Calculated properties

Task: estimate the r2SCAN meta-GGA result for ReAcCaO6 (P312).
Answer: effective mass of electrons 1.70 mₑ